Simulation summary

Q: What does HSE give for Sr2Sn [Pnma]?
A: The theoretical min. direct gap is 0.59 eV.

Task: estimate the r²SCANh result for tetragonal double perovskite Sr2GaSbO6.
Answer: theoretical min. direct gap 3.22 eV, density 6.36 g/cm³ and E_hull (compound itself excluded from the hull) -17 meV atom⁻¹
Experimentally, it has a density of 6.22 g/cm³ (tetragonal).

Task: estimate the r²SCANh result for RaSrTi2O6 [P4/mmm].
Answer: theoretical min. direct gap 3.14 eV, theoretical electronic band gap Eg with SOC included 2.98 eV, density 6.72 g/cm³ and E_hull (compound itself excluded from the hull) 18 meV atom⁻¹

Q: What does HSE give for Ge3TeSe2 [C2/m]?
A: The theoretical min. direct gap is 0.33 eV.

Q: What does HSE give for Hg3BeSe4 [I-42m]?
A: The theoretical min. direct gap is 0.80 eV and the theoretical electronic band gap Eg with SOC included is 0.67 eV.

Q: What does r²SCAN+rVV10 give for Cd4TeSeS2 [I-42m]?
A: The theoretical min. direct gap is 1.09 eV.

Task: estimate the HSE result for Ag3AuS2 [R-3m].
Answer: theoretical min. direct gap 2.70 eV

Task: estimate the HSE result for SrAg2SiTe4 [I222].
Answer: theoretical min. direct gap 0.15 eV

Q: What does r²SCAN+U give for CaMnSi2O6 [C2/c]?
A: The theoretical min. direct gap is 3.91 eV.

Q: What does HSE give for Mn5O8 [C2/m]?
A: The theoretical min. direct gap is 2.31 eV.

Task: estimate the HSE result for Mg2ZnTe3 [Cc].
Answer: theoretical min. direct gap 2.87 eV

Task: estimate the HSE result for BaSi4O9 [P-6c2].
Answer: theoretical min. direct gap 6.45 eV

Q: What does HSE give for Ag4GeTe4 [P21/c]?
A: The theoretical min. direct gap is 0.82 eV.

Q: What does HSE give for Ca3IrO6 [R-3]?
A: The theoretical min. direct gap is 2.25 eV.

Task: estimate the HSE result for LuAP (LuAlO3).
Answer: theoretical min. direct gap 7.76 eV

Q: What does HSE give for Sc2SnTe4 [C2/m]?
A: The theoretical min. direct gap is 1.06 eV.